Computed values

* Bi₂Si₂O₇ (space group C2/m, #12): r2SCAN+D3(BJ)-ATM hole mass (harmonic mean over directions) 0.941 m_e
* scheelite-type CsTcO₄ (space group I4₁/a, #88), (100) face, film thickness 9.0 Å: PBEsol electron affinity 4.28 eV
* ZrPd2Ag (space group P4/mmm), neutral Ag vacancy, 32-atom cell, from the pure elements: PET-MAD-S 1.6 (machine-learned potential) defect formation energy 1.01 eV
* In₄P₂AsSb (space group Cm, #8), Ge-on-P substitution (site 3 of 4), 1/8 substitution: r2SCAN substitution energy 1.30 eV
* SrCa5Zn6 (space group Cmmm), (100) surface, 7.8 Å film: rev-vdW-DF2 work function 3.22 eV
* Hf₂ZrIr₉ (space group P4/mmm, #123), Na-on-Hf substitution, 1/4 substitution: HSE06 substitution energy 6.36 eV
* CsK₂OsO₄ (space group I4̄m2, #119), (100) face, film thickness 6.4 Å: PBEsol work function 2.58 eV
* GdLuO₃ (space group Pnma, #62), (001) face, film thickness 5.6 Å: r2SCAN (remark: doubtful: it includes the strain energy of another functional's geometry) surface energy 1.44 J/m²